Simulation summary

At the r2SCAN+rVV10 level, bare Ru(10-10) following chlorine adsorption, 2.2 × 10¹⁴ cm⁻² Cl added (0.92 nm² supercell) (remark: from a provisional projection; its electronic state is in doubt; r2SCAN+rVV10's magnetism here may be an artefact) shows a mean ICOHP for Cl-Ru pairs where the added Cl binds to 2 Ru of -2.48 eV and a ⟨ICOBI⟩(Cl–Ru), added Cl, CN_Ru = 2 of 0.37.